We ran DFT (r2SCAN) on MgPd2PtO6 in Cmmm (at 600 K) and found that its force from third-order IFCs as % of that from second-order IFCs at classical thermal displacements is 18, its four-phonon scattering as a percentage of all scattering of heat-carrying phonons is 15 and its wave-like tunneling share of κ$_L$ in percent is 3.